{"formula": "nickel aluminum germanide NiAlGe", "sg": "F-43m", "xc": "r2SCAN+rVV10", "E_form [eV per atom]": -0.42}
{"formula": "calcium copper germanide Ca2CuGe", "sg": "Amm2", "xc": "DFT-r2SCAN", "E_form [eV per atom]": -0.43}
{"formula": "Al7Cu8InS32Zn16", "sg": "I-42m", "xc": "B3LYP", "E_form [eV per atom]": -1.03}
{"formula": "magnesium nickel palladium oxide Mg24Ni7PdO32", "sg": "Pm-3m", "xc": "r2SCAN+U", "E_form [eV per atom]": -2.57}
{"formula": "H4N2O3-II", "observed": "formation enthalpy -363 kJ/mol, or -0.418 eV/atom (II, 291 K)", "xc": "r2SCAN+rVV10", "E_form [eV per atom]": -0.56}
{"formula": "CaCu3Ti4O12", "sg": "Im-3", "xc": "DFT-r2SCAN", "E_form [eV per atom]": -2.58}
{"formula": "chalcopyrite CuInTe2", "observed": "formation enthalpy -107.1 kJ/mol", "xc": "DFT-r2SCAN", "E_form [eV per atom]": -0.37}
{"formula": "zinc tantalum molybdenum nitride Zn8Ta15MoN32", "sg": "P1", "xc": "DFT-r2SCAN", "E_form [eV per atom]": -0.95}
{"formula": "lithium yttrium tungsten oxide LiYW2O8", "sg": "P2/c", "xc": "DFT-r2SCAN", "E_form [eV per atom]": -2.75}
{"formula": "cobalt aluminum oxide Co2AlO4", "sg": "Imma", "xc": "r2SCAN+U", "E_form [eV per atom]": -2.07}
{"formula": "NiAl2Se4", "sg": "P-3m1", "xc": "r2SCAN+rVV10", "E_form [eV per atom]": -0.80}
{"formula": "scandium magnesium copper arsenide ScMg15Cu16As16", "sg": "Pm", "case": "NM calculation", "xc": "DFT-r2SCAN", "E_form [eV per atom]": -0.44}
{"formula": "vanadium boride V54B", "sg": "P4/mmm", "case": "NM calculation", "xc": "DFT-r2SCAN", "E_form [eV per atom]": 0.00}
{"formula": "Sc3AsTe2", "sg": "C2/m", "xc": "DFT-PBEsol", "E_form [eV per atom]": -1.31}
{"formula": "zirconium niobium carbide Zr3NbC4", "sg": "R-3m", "xc": "r2SCAN+rVV10", "E_form [eV per atom]": -0.95}
{"formula": "Sc6Ir5Zn intermetallic", "sg": "Immm", "xc": "DFT-r2SCAN", "E_form [eV per atom]": -1.01}
{"formula": "VNi15Al4 intermetallic", "sg": "P4/mmm", "xc": "DFT-r2SCAN", "E_form [eV per atom]": -0.40}
{"formula": "strontium tantalum oxide Sr3Ta2O8", "sg": "C2/c", "xc": "DFT-r2SCAN", "E_form [eV per atom]": -3.24}
{"formula": "barium strontium iodide BaSr2I6", "sg": "C2/c", "xc": "r2SCAN+rVV10", "E_form [eV per atom]": -1.97}
{"formula": "barium niobium oxide Ba3Nb4O12", "sg": "P4/mmm", "xc": "DFT-HSE06", "E_form [eV per atom]": -2.92}
{"formula": "Cu2S2Se2SiZn", "sg": "C2", "xc": "r2SCAN+rVV10", "E_form [eV per atom]": -0.57}
{"formula": "ZrCuSiAs-type LaMnAsO", "sg": "P4/nmm", "xc": "r2SCANh", "E_form [eV per atom]": -2.25}
{"formula": "L21 FeRu2Sn", "xc": "r2SCAN+rVV10", "E_form [eV per atom]": -0.12}
{"formula": "Sr2N", "sg": "R-3m", "xc": "r2SCAN+rVV10", "E_form [eV per atom]": -0.72}
{"formula": "alpha-H2Mg", "sg": "P42/mnm", "observed": "formation enthalpy -75.3 kJ/mol, or -0.26 eV/atom (rutile)", "xc": "DFT-r2SCAN", "E_form [eV per atom]": -0.27}
{"formula": "Tb2FeCo2 intermetallic", "sg": "Cmce", "xc": "DFT-r2SCAN", "E_form [eV per atom]": -0.08}
{"formula": "H2KN", "sg": "P21/m", "observed": "formation enthalpy -128.9 kJ/mol (single crystal, 298 K)", "xc": "rev-vdW-DF2", "E_form [eV per atom]": -0.39}
{"formula": "calcium titanium oxide CaTi5O11", "sg": "Pnma", "xc": "r2SCAN+U", "E_form [eV per atom]": -3.35}
{"formula": "RuIr7 intermetallic", "sg": "Fm-3m", "xc": "DFT-r2SCAN", "E_form [eV per atom]": -0.02}
{"formula": "LiCr3O8", "sg": "Pnnm", "xc": "DFT-HSE06", "E_form [eV per atom]": -1.72}
{"formula": "AsTe2Ti2", "sg": "R-3m", "xc": "r2SCAN+D4", "E_form [eV per atom]": -0.94}
{"formula": "BaSr3 intermetallic", "sg": "Pm-3m", "xc": "DFT-r2SCAN", "E_form [eV per atom]": 0.01}